Simulation summary

Task: estimate the r2SCAN+rVV10//rev-vdW-DF2 result for SiH2I2 adsorbed on Ni/Si-terminated NiSi(111) precovered with 1.9 (Cp) per nm² (1.54 nm² cell) (remark: the same calculation in rev-vdW-DF2 missed its lab check on clean surfaces; an adsorbed state may be short-lived).
Answer: adsorption energy (negative if bound) -0.63 eV

Task: estimate the rev-vdW-DF2 result for atomic I adsorbed on Si-terminated TaSi2(10-12) precovered with 7.9 Br per nm² (1.53 nm² cell) (remark: this method missed its lab check on clean surfaces; the surface itself rearranges; the layer rearranges into a higher form than its reference, and a lower one may exist; an adsorbed state may be short-lived; the layer has a lower arrangement that the search missed; may include a further rebuilding of the surface).
Answer: adsorption energy (negative if bound) -1.72 eV and change in adsorption energy from the clean surface (positive if weaker) 1.06 eV

Task: estimate the RPBE//rev-vdW-DF2 result for H2(ads) on Ru(10-15) with an initial acetylacetonate coverage of 2.4 per nm² (1.69 nm² cell, acac: acetylacetonate) (remark: the same calculation in rev-vdW-DF2 missed its lab check on clean surfaces; it may split as it lands).
Answer: adsorption energy (negative if bound) -0.09 eV

Task: estimate the r2SCAN+rVV10 result for HNMe2 adsorbed on Pt(111), with a quarter layer of O in fcc hollows (2×2) (0.94 intact molecules per nm²) (remark: not checked against measurements).
Answer: adsorption energy (negative if bound) -1.58 eV

Q: What does r2SCAN+rVV10//rev-vdW-DF2 give for adsorbed Ni(PF3)4 on NiAl(110) (mixed Al/Ni termination, H precoverage 11.0 nm⁻²) (A = 1.64 nm²) (remark: the same calculation in rev-vdW-DF2 missed its lab check on clean surfaces)?
A: The adsorption energy (negative if bound) is -0.62 eV and the change in adsorption energy from the clean surface (positive if weaker) is -0.10 eV.

Task: estimate the rev-vdW-DF2//r2SCAN+rVV10 result for SiMe2(NMe2)2 adsorbed on fluorinated bixbyite Y2O3(111), with 3.1 bridging F per nm² (0.52 intact molecules per nm²) (remark: not checked against measurements).
Answer: adsorption energy (negative if bound) -1.07 eV

Q: What does rev-vdW-DF2//r2SCAN+rVV10 give for iPrOH adsorbed on fluorinated monoclinic ZrO2(-111), with 18.0 F per nm² (0.75 intact molecules per nm²) (remark: not checked against measurements; the surface is metastable, as it has a lower form; a bond of the surface opens)?
A: The adsorption energy (negative if bound) is -1.28 eV.

Q: What does r2SCAN+rVV10//rev-vdW-DF2 give for N2 adsorbed on Rh(111) precovered with 1.9 (Cp) per nm² (1.57 nm² cell) (remark: the same calculation in rev-vdW-DF2 missed its lab check on clean surfaces; the slab's lower magnetic state isn't used)?
A: The adsorption energy (negative if bound) is -0.72 eV.

Task: estimate the r2SCAN+rVV10//rev-vdW-DF2 result for MoO2Br2 adsorbed on Mo(321) precovered with 10.8 O per nm² (1.11 nm² cell) (remark: the same calculation in rev-vdW-DF2 missed its lab check on clean surfaces; the layer rearranges into a higher form than its reference, and a lower one may exist).
Answer: adsorption energy (negative if bound) -3.96 eV

Q: What does RPBE-D3//r2SCAN+rVV10 give for CoCp(CO)2 adsorbed on α-cristobalite SiO2(101) with 4.9 Si-CH3 per nm² (coverage 0.61 per nm², intact) (remark: not checked against measurements)?
A: The adsorption energy (negative if bound) is -0.48 eV.

Q: What does rev-vdW-DF2 give for a SiH2I2 adsorbate on Si-terminated NiSi2(111) bearing 6.1 I atoms nm⁻² (A = 1.15 nm²) (remark: this method missed its lab check on clean surfaces)?
A: The adsorption energy (negative if bound) is -0.51 eV and the change in adsorption energy from the clean surface (positive if weaker) is 0.03 eV.

Task: estimate the RPBE//rev-vdW-DF2 result for MoOBr surface species on a Mo5Si3(110) slab with silicon termination (remark: the same calculation in rev-vdW-DF2 missed its lab check).
Answer: adsorption energy (negative if bound) -3.64 eV and formation energy (against Mo(s), HBr(g), H2O(g) and H2(g)) -0.97 eV